Computed values

compound	symmetry	system	functional	remark	defect density required to reduce the lattice thermal conductivity by 10% at 300 K [cm⁻³]	defect density required to reduce the lattice thermal conductivity by 50% at 300 K [cm⁻³]
c-boron nitride	-	silicon interstitial, q = +2, no scattering by free electrons or holes	HSE06 (partly with r2SCAN force constants) + T-matrix and Boltzmann transport	the same calculation in r2SCAN missed its lab check on dopants that give free carriers; the defect's scattering is probably a little low; from a small supercell, whose images affect the defect strongly	1.5e+18	2.3e+19
wurtzite ZnO	P63mc	Ag on Zn's site, charge -1, no free-carrier scattering, averaged over directions	HSE06 (partly with r2SCAN force constants) + T-matrix and Boltzmann transport	the same calculation in r2SCAN missed its lab check on dopants that give free carriers; the defect's scattering is probably a little low	6.1e+18	1.4e+20
alpha-gallium(III) oxide	-	nickel interstitial, orientation-averaged, defect charge +2, spin moment 2 μB, neglecting scattering by free electrons and holes	r2SCAN + T-matrix and Boltzmann transport	this method missed its lab check on dopants that give free carriers; the defect's scattering is probably a little low; leaves out scattering by the defect's spin or reorientation	4.6e+19	7.9e+20